formula & case & method & remark & result \\
\hline
amorphous InGaZnO$_4$ with a low mass density of 5.24 g cm⁻³ & O atom (bonded to 2 In, 1 Ga and 1 Zn; to 2 In and 1 Ga without the defect; 2.85 Å from the defect) at an O vacancy holding one H (charge +1; as H on metal; the missing O was bonded to 2 Ga and 1 Zn; nearest metals Ga at 1.7 Å, Zn at 1.8 Å, Ga at 2.8 Å, Zn at 3.4 Å and Ga at 3.7 Å) & LAK on r2SCAN geometries & such values missed their lab check; a learned potential made the glass; the structure isn't a minimum in HSE06; includes a lasting rearrangement of the glass & ¹⁷O quadrupole coupling constant (C_Q) -2.30 MHz \\
amorphous indium zinc oxide with an atomic In:Zn ratio of 1:3 & O atom (bonded to 1 In and 2 Zn at 1.87 to 2.03 Å), defect-free, quenched sample 3 & DFT (r2SCAN) & such values missed their lab check; a learned potential made the glass & ¹⁷O quadrupole coupling constant (C_Q) 3.57 MHz; EFG asymmetry parameter η 0.72 \\
amorphous In-Ga-Zn oxide (In:Ga:Zn = 10:1:1) & O atom (bonded to 2 In and 1 Zn at 1.87 to 2.32 Å), defect-free, quenched sample 1 & r2SCAN with semicore states & such values missed their lab check; a learned potential made the glass & ¹⁷O quadrupole coupling constant (C_Q) 5.25 MHz \\
a-In–Ga–Zn–O with cation ratio In:Ga:Zn = 1:1:2 & O atom (bonded to 2 In and 1 Ga at 1.88 to 2.19 Å), defect-free, quenched sample 2 & HSE06 on r2SCAN geometries & such values missed their lab check; a learned potential made the glass & ¹⁷O quadrupole coupling constant (C_Q) 4.76 MHz \\